First-principles data

At the DLPNO-CCSD(T)/CBS//B3LYP-D4 plus ωB97M-V/SMD solvation level, the aqueous cleavage of the Si-C bond of SiF3-CH2OH (a cluster model of a low-k film, as made or after a plasma) by water (3 further explicit waters, in pure water, an alternative to the lowest path found, associative path) (remark: this method missed its lab check) shows a ΔG‡ at 25 °C (maximum rise in G from the reactants or any prior minimum) of 148.6 kJ mol⁻¹. At the r²SCAN with HSE06 band edges level, F on the S site in cubic Zn$_{4}$SeS$_{3}$ (P$\bar{4}$3m) (ordered structure, atoms exchanged with the bulk elements) (remark: not checked against measurements) shows a defect formation energy E^f for a mid-gap Fermi level of -1.01 eV and a stable charge state q at midgap E$_{F}$ of 1 e.